Calculated properties

monoclinic Sr3MgGe2O8 [C2/c, No. 15] by DFT (r2SCAN) -> distance between the nearest germanium and oxygen atoms 1.73 angstrom, distance between the nearest magnesium and oxygen atoms 2.05 angstrom, distance between the nearest strontium and oxygen atoms 2.39 angstrom